How well do first-principles methods describe YIr4B4 (P42/n)?

### Lattice constant c
| source | value | notes |
|---|---|---|
| expt. | 3.98 Å | NdCo4B4 type, X-ray diffraction |
| r2SCAN meta-GGA | 3.962 Å | calculated |

### Lattice constant a
| source | value | notes |
|---|---|---|
| expt. | 7.547 Å | NdCo4B4 type, X-ray diffraction |
| r2SCAN meta-GGA | 7.604 Å | calculated |